{"compound": "pristine (110) surface of rutile TiO2", "system": "ordered monolayer of the sulfonic acid C8H18O3S (R-SO3H → RSO3* + H*, R = octyl, H* on a surface anion), 2-molecule cell, 5.23 molecules/nm²", "method": "optB88-vdW on rev-vdW-DF2 geometries", "remark": "this kind of calculation missed its lab check; sensitive to the slab's thickness; such changes were mostly too negative; not every molecule is bonded to the surface; protons moved, so the layer isn't quite the equation's product", "change in work function on coating (the step in the vacuum level, with no band bending) [eV]": -0.95}